| Compound | Symmetry | Functional | Remark | Energy of mixing from RbKS3 and RbNaS3 in the Cmc21 structure [meV/atom] |
|---|---|---|---|---|
| Rb2KNaS6 | Cm | optB88-vdW | doubtful: the cell and its end members may not have kept one structure | 6.205 |